PBEsol gives Ti$_3$ZrLu$_4$O$_{14}$ in R$\bar{3}$m, No. 166 (remark: doubtful: the cell and its end members may not have kept one structure) an enthalpy of mixing ΔH$_{mix}$ from the Fd$\bar{3}$m end members Lu$_2$Ti$_2$O$_7$ and Lu$_2$Zr$_2$O$_7$ of 0.781 meV atom⁻¹.